{"formula": "UAs2O6", "sg": "C2/m", "xc": "MACE-MPA-0+D3(BJ) (machine-learned potential)", "θD^el [K]": 287.5}
{"formula": "ScGaInAlN4", "sg": "P1, no. 1", "case": "2 + 2 superlattice", "xc": "hybrid DFT (HSE06)", "reflectivity at 589 nm [%]": 16.41, "real refractive index (589 nm)": 2.361, "extinction coefficient at 589 nm": 0.000, "real refractive index (193 nm)": 2.817, "extinction coefficient at 193 nm": 1.400}